Computed values

trigonal Mn$_3$Ni$_2$Rh (P$\bar{3}$m1), (10$\bar{1}$3) surface plane / r²SCAN / surface energy 2.28 J/m2